Computed values

intermetallic CaMgAg4In2 (C2/m) was studied in PET-OMat-S (machine-learned potential) (remark: doubtful), where its volume equals 21 Å3/atom.
The (11-20) surface plane of intermetallic RuPt (P-6m2) (6.9 Å thick) was studied in GGA-PBEsol, where its E_surf equals 2.7 J m⁻².
Within GGA-PBEsol, a neutral S-on-Cu antisite in Cu2Cr3SbS8 (R-3m) (28-atom supercell, referenced to the pure elements) is found to have a ΔE_f of 2.3 eV.
Within GGA-PBEsol, the (100) surface of Cd5S3Te2 (Imm2) (8.6 Å film) is found to have an ionisation energy of 5.7 eV.
Pd incorporated on the Al sublattice in yttrium orthoaluminate (Pnma) (doped with 12.5% palladium) was studied in GW (G₀W₀@r²SCAN) (remark: doubtful), where its computed largest energy gap near the Fermi level equals 2.683 eV.
The (10-10) surface of CaY3 (P63/mmc) (12.6 Å film) was studied in HSE, where its density of states within about 0.2 eV of the Fermi energy equals 1.596 states/eV per atom.
Within r²SCAN, neutral interstitial C in yttrium hafnium nitride Y2HfN3 (P-3m1) (cell size N_atoms = 24) is found to have a largest displacement of a host atom of 0.700 Å.
Au4In4Te3Se5 (P1) was studied in MACE-MPA-0+D3(BJ) (machine-learned potential), where its E_f equals -0.3 eV/atom.
Within PBEsol+D3, a neutral N-on-P antisite (site 2 of 5) in Ga5AlNP5 (Pm) (cell size N_atoms = 24) is found to have a computed E_LUMO − E_HOMO of 0.143 eV.
The (010) surface plane of intermetallic CuInGa3 (P21/m) (5.8 Å thick) was studied in BEEF-vdW (remark: doubtful: it includes the strain energy of another functional's geometry), where its E_surf equals 0.5 J m⁻².
Within r²SCAN, Pb incorporated on the Sn sublattice (6-fold site) in Sn3As2Se6 (P-3) (1 out of 9) is found to have a substitution energy of -0.6 eV.
TaMnFeSn (F-43m) was studied in GGA-PBEsol, where its Hill-averaged Poisson ratio equals 0.271, its aggregate compressional wave velocity V_P equals 5.689 km/s, its shear sound speed (polycrystalline) equals 3.187 km/s and its Debye temperature (elastic) equals 438.8 K.
Within MACE-MPA-0 (machine-learned potential), Rh2CoCu2Al5 (Amm2) is found to have a modulus of rigidity (Hill average) of 66.40 GPa, a Young's modulus E in the Hill approximation of 176.2 GPa, a Hill-averaged Poisson ratio of 0.327, an aggregate compressional wave velocity V_P of 6.197 km/s, a shear sound speed (polycrystalline) of 3.144 km/s and a Debye temperature (elastic) of 445.9 K.
Au incorporated on the Pd sublattice in intermetallic SrPdIn4 (P21/m) (1 out of 4) was studied in SevenNet-l3i5 (machine-learned potential), where its substitution energy equals 0.4 eV.
Within r²SCAN, a neutral Ga vacancy (site 1 of 6) in Ga3AlN2Sb2 (P1) (32-atom cell, from the pure elements) (remark: doubtful) is found to have a ΔE_f of 0.8 eV.
Within PBEsol+D3(BJ), Hg substituting for Zn in ZnBr2 (I-42d) (1 in 10) (remark: doubtful: it includes the strain energy of another functional's geometry) is found to have a substitution energy of 1.0 eV.
the cesium gold cadmium oxide Cs2AuCdO (P21/m) was studied in SevenNet-0 (machine-learned potential) (remark: doubtful: it relaxed to a cell whose proportions differ from the given one's by over 8%), where its modulus of rigidity (Hill average) equals 6.69 GPa, its Young's modulus E in the Hill approximation equals 17.71 GPa, its Hill-averaged Poisson ratio equals 0.324, its aggregate compressional wave velocity V_P equals 2.059 km/s, its shear sound speed (polycrystalline) equals 1.050 km/s and its Debye temperature (elastic) equals 109.9 K.
Within HISS, Y incorporated on the Ca sublattice (next to 4 Ca and 12 Pt) in intermetallic Ca3LaPt8 (Cm) (1 out of 9) is found to have a density of states within about 0.4 eV of the Fermi energy of 0.486 states/eV per atom.
intermetallic MgMnAu2 (P4/mmm) was studied in LDA, where its density of states within about 0.2 eV of the Fermi energy equals 0.451 states/eV per atom, its average band velocity magnitude at E_F equals 6.934 10⁵ m/s, its degree of spin polarisation around E_F equals -30.09 % and its highest spin magnetic moment among all atomic sites equals 3.642 μB.
Within r²SCAN+SOC, the (100) surface of AuCu2SiS4 (I-42m) (8.0 Å film) is found to have a work function of 6.2 eV.
Within GGA-PBEsol, Sb incorporated on the Bi sublattice in Sc4BiTe2Se (P2/m) (1 out of 4) is found to have a density of states within about 0.4 eV of the Fermi energy of 0.555 states/eV per atom.
Within LAK, intermetallic VCu5 (P2/m) is found to have a net magnetization of 0.4 Bohr magnetons per atom.
Within r²SCAN, Re incorporated on the Ni sublattice in L10 NiFe (P4/mmm) (1 out of 16) (remark: doubtful) is found to have a unit-cell parameter a of 2.517 Å, a c of 3.559 Å, a mean dopant-site bond length (CN = 12) of 2.558 Å and a volume change per atom of 0.995 %.
Within DD-RSH-CAM, a neutral I-on-Na antisite in NaIn2GaI4 (P2/m) (32-atom cell) (remark: doubtful: the moment doesn't fit the electron count, so bands are partly filled on this k-mesh) is found to have a net magnetic moment of the simulation cell (spin only) of 1 μB and a highest spin magnetic moment among all atomic sites of 0.134 μB.
Within r²SCAN+SOC, Cd incorporated on the Ca sublattice (14-fold site) in intermetallic Ca5MgGa2 (Fmmm) (1 out of 20) is found to have a density of states within about 0.4 eV of the Fermi energy of 0.769 states/eV per atom.
Within r²SCAN+rVV10, Au incorporated on the Pt sublattice (next to 4 Pd and 8 Pt) in intermetallic MoPt6Pd (P4/mmm) (1 out of 24) is found to have a density of states within about 0.4 eV of the Fermi energy of 0.916 states/eV per atom.
Within r²SCAN, the (010) surface plane of P4N6O (Pnnm) (10.3 Å thick) is found to have an electron affinity (EA) of 4.1 eV.
Co incorporated on the Zn sublattice (site 1 of 2) in monoclinic zinc diarsenide (1 out of 8) was studied in HSE, where its computed largest energy gap near the Fermi level equals 0.818 eV, its computed E_LUMO − E_HOMO equals 0.818 eV, its net magnetic moment of the simulation cell (spin only) equals 3 μB and its highest spin magnetic moment among all atomic sites equals 2.388 μB. Experimentally, undoped ZnAs2 (P21/c) has a band gap of 0.92 eV.
Within GAM, intermetallic Co4Pt5Ni (P4/mmm) (remark: doubtful: it includes the strain energy of another functional's geometry) is found to have an E_f of -0.1 eV/atom.
The (110) surface of YNb2Ru3 (P4/mmm) (6.7 Å film) was studied in r²SCAN+SOC (remark: doubtful: it includes the strain energy of another functional's geometry), where its E_surf equals 2.0 J m⁻².
The (110) surface plane of intermetallic Y2ScCu3 (P4/mmm) (9.5 Å thick) was studied in HISS, where its computed bandgap equals 0.0 eV.
Within GGA-PBEsol, intermetallic Ti3NbRu4 (P4/mmm) is found to have a bulk elastic modulus of 240 GPa.